Simulation summary

When Mg4As2O [I4/mmm] is calculated with PBEsol (remark: doubtful), the harmonic mean of the directional hole effective masses is 0.353 mₑ.
When NaRbBi2Te4 [C2] is calculated with PBEsol, the harmonic mean of the directional hole effective masses is 1.802 mₑ.
We ran LDA on Ga2In2S3Se [P3m1] and found that its harmonic mean of the directional hole effective masses is 0.530 mₑ, its Voigt–Reuss–Hill shear modulus is 18.54 GPa, its aggregate Young's modulus Y (VRH) is 47.10 GPa, its C11 is 94.26 GPa and its C12 is 28.65 GPa.
When PdO2 [P-3m1] is calculated with LDA+U, the harmonic mean of the directional hole effective masses is 4.569 mₑ.
We ran HSE06 on Ag3AuC4N4S4 [Pm] and found that its harmonic mean of the directional hole effective masses is 0.679 mₑ and its maximum zone-centre vibrational frequency of the computational cell is 2259 cm⁻¹.
When LiAuTiMg [F-43m] is calculated with rVV10, the harmonic mean of the directional hole effective masses is 1.566 mₑ, the Voigt–Reuss–Hill shear modulus is 48.02 GPa, the aggregate Young's modulus Y (VRH) is 121.0 GPa, the C11 is 118.0 GPa and the C12 is 66.92 GPa.
We ran r²SCAN on ZrMg2O4 [Imma] (remark: doubtful) and found that its harmonic mean of the directional hole effective masses is 1.796 mₑ.
We ran N12 on Zn2SO [Pm] and found that its harmonic mean of the directional hole effective masses is 0.535 mₑ, its Voigt–Reuss–Hill shear modulus is 39.14 GPa, its aggregate Young's modulus Y (VRH) is 104.3 GPa, its maximum zone-centre vibrational frequency of the computational cell is 492.1 cm⁻¹, its VRH Poisson's ratio is 0.332 and its polycrystalline longitudinal elastic wave velocity vl is 5.634 km s⁻¹.
When LaIrH6 [R-3m] is calculated with vdW-DF3-opt1, the harmonic mean of the directional hole effective masses is 0.426 mₑ, the Voigt–Reuss–Hill shear modulus is 48.14 GPa, the aggregate Young's modulus Y (VRH) is 119.3 GPa, the C11 is 157.0 GPa and the C12 is 42.93 GPa.
We ran r²SCAN on gallium orthovanadate (GaVO4) [I-4] (remark: doubtful) and found that its harmonic mean of the directional hole effective masses is 5.084 mₑ.
We ran PBEsol on K2MgGeSeS3 [Cm] and found that its harmonic mean of the directional hole effective masses is 0.885 mₑ, its Voigt–Reuss–Hill shear modulus is 14.90 GPa, its aggregate Young's modulus Y (VRH) is 37.65 GPa, its maximum zone-centre vibrational frequency of the computational cell is 381.1 cm⁻¹, its excess enthalpy over a mechanical mixture of I-42m K2MgGeSe4 and I-42m K2MgGeS4 is 3.578 meV/atom and its VRH Poisson's ratio is 0.264.
When InYS2 [R-3m] is calculated with TASK, the harmonic mean of the directional hole effective masses is 0.303 mₑ.
We ran PBEsol on Sr3Ba3S2Se4 [C2] and found that its harmonic mean of the directional hole effective masses is 0.520 mₑ, its Voigt–Reuss–Hill shear modulus is 26.47 GPa, its aggregate Young's modulus Y (VRH) is 66.25 GPa, its maximum zone-centre vibrational frequency of the computational cell is 197.3 cm⁻¹, its excess enthalpy over a mechanical mixture of Immm Ba3SSe2 and Immm Sr3SSe2 is 14.25 meV/atom and its VRH Poisson's ratio is 0.252.
We ran r²SCAN on CuFrO2 [Cmcm] (remark: doubtful) and found that its harmonic mean of the directional hole effective masses is 3.466 mₑ.
When AlPS3Se [P1] is calculated with r²SCAN (remark: doubtful), the harmonic mean of the directional hole effective masses is 1.009 mₑ.
When Cd6S4TeSe [Cm] is calculated with PBEsol+D3(BJ), the harmonic mean of the directional hole effective masses is 0.259 mₑ.